TiSi3C4 [Amm2], +1.5% uniaxial strain along [010]
functional: PBEsol+DMFT
maximum dynamically screened moment of a d shell in the paramagnetic state: 0.024 μB
max. instantaneous d moment: 1.435 μB

TiWSi [I4mm]
functional: PBEsol+DMFT
maximum dynamically screened moment of a d shell in the paramagnetic state: 0.066 μB
max. instantaneous d moment: 1.586 μB
quasiparticle mass enhancement factor m*/mb: 1.066

Sc2MnRu2Sn [C2/m]
functional: PBEsol+DMFT
maximum dynamically screened moment of a d shell in the paramagnetic state: 3.127 μB
max. instantaneous d moment: 3.352 μB

PtIr2Cu [P4/mmm]
functional: PBEsol+DMFT
maximum dynamically screened moment of a d shell in the paramagnetic state: 0.008 μB
max. instantaneous d moment: 0.421 μB
quasiparticle mass enhancement factor m*/mb: 1.002